Calculated properties

compound	space group	method	result
LaPdPtSi	P4/nmm, No. 129	DFT (r2SCAN)	minimum Pt–Si interatomic distance 2.40 Å; minimum Pd–Si interatomic distance 2.44 Å; minimum La–Pt interatomic distance 3.05 Å
MnAuBr6	C2/m, No. 12	r2SCAN+U+rVV10	minimum Mn–Br interatomic distance 2.42 Å; minimum Au–Br interatomic distance 2.46 Å
Al(H2PO2)3	C2/c, No. 15	DFT (r2SCAN)	minimum H–P interatomic distance 1.41 Å; minimum P–O interatomic distance 1.51 Å; minimum Al–O interatomic distance 1.88 Å
Mg4Rh2SnGe	P-6m2, No. 187	DFT (r2SCAN)	minimum Rh–Ge interatomic distance 2.55 Å; minimum Rh–Sn interatomic distance 2.55 Å; minimum Mg–Rh interatomic distance 2.83 Å; first-neighbor distance r(Mg–Mg) 2.89 Å
Y2Rh5Sb2	P4/mmm, No. 123	DFT (r2SCAN)	minimum Rh–Sb interatomic distance 2.50 Å; first-neighbor distance r(Rh–Rh) 2.89 Å; minimum Y–Rh interatomic distance 2.89 Å; minimum Y–Sb interatomic distance 3.37 Å
U3ZrC4	P2/c, No. 13	DFT (r2SCAN)	minimum Zr–C interatomic distance 2.42 Å; minimum U–C interatomic distance 2.45 Å
NbNiSi	Pnma, No. 62	DFT (r2SCAN)	minimum Ni–Si interatomic distance 2.28 Å; minimum Nb–Si interatomic distance 2.63 Å
Sc2Ti4Si3N3	C2/c, No. 15	DFT (r2SCAN)	minimum Ti–N interatomic distance 2.07 Å; minimum Sc–N interatomic distance 2.22 Å; minimum Ti–Si interatomic distance 2.64 Å